{"formula": "L10 CoNi", "sg": "P4/mmm", "case": "neutral Co_{Ni}, 32-site supercell, μ_Co at the Co-rich limit", "xc": "N12", "remark": "doubtful: it includes the strain energy of another functional's geometry", "defect formation enthalpy ΔHf [eV]": 0.0}